formula & space group & method & result \\
\hline
La$_2$RuAl$_3$ & R-3m & r²SCAN & R at λ = 450 nm 54 %; R at λ = 550 nm 58 %; R at λ = 633 nm 59 %; R at λ = 650 nm 59 % \\
MnCoRuGe & F-43m & r²SCAN & 4s orbital population per Ge atom (occupied states) 1.4; normalized first moment of the occupied Ge 4s projected density of states about E$_F$ -10.19 eV; 4p orbital population per Ge atom (occupied states) 3.1; normalized first moment of the occupied Ge 4p projected density of states about E$_F$ -4.76 eV \\
TiMn4Co10Ga5 & R-3m & r²SCAN & 4s orbital population per Ga atom (occupied states) 1.2; normalized first moment of the occupied Ga 4s projected density of states about E$_F$ -7.57 eV; 4p orbital population per Ga atom (occupied states) 2.7; normalized first moment of the occupied Ga 4p projected density of states about E$_F$ -3.72 eV \\
Sr$_4$SbAsBr$_2$ & P2/m & r2SCAN+rVV10 shifted to the HSE06 gap & calculated absorption onset energy minus bandgap 0.11 eV; direct-transition absorption onset at α = 10 × 10⁴ cm⁻¹ 2.32 eV; absorption coefficient at 589 nm from direct transitions 4.5 per μm; maximum theoretical PV efficiency for a 0.5-micrometer-thick absorber (direct absorption only) 26.0 % \\
La$_5$Ni$_2$Ga$_3$ & Cmcm & r²SCAN & worst-axis ρ$_{0λ}$ 33.9 ×10⁻¹⁶ Ω m² \\
SrPt2Ge2 & I4/mmm & r²SCAN & bare conduction-electron plasma energy E$_p$ 4.93 eV; unscreened plasma energy (minimum over polarisation directions) 3.19 eV; lowest plasmon excitation energy 14.49 eV; localised surface plasmon Q factor (−ε$_1$/ε$_2$) for 633 nm light 0.90; fraction of incident sunlight absorbed by an opaque specimen 37 %; luminous transmittance T$_{lum}$ for a 10 nm thin film 46 % \\
Sc$_4$SiC$_2$S & P-6m2 & r²SCAN & formation energy per atom -1.07 eV atom⁻¹ \\
RhIr3ZnB3 & Pmmm & r²SCAN & bare conduction-electron plasma energy E$_p$ 5.15 eV; unscreened plasma energy (minimum over polarisation directions) 3.68 eV; fraction of incident sunlight absorbed by an opaque specimen 46 %; luminous transmittance T$_{lum}$ for a 10 nm thin film 30 %; hyperbolic window width 0.00 eV; average interband dielectric loss factor ε″ over the 800–2500 nm band 24 \\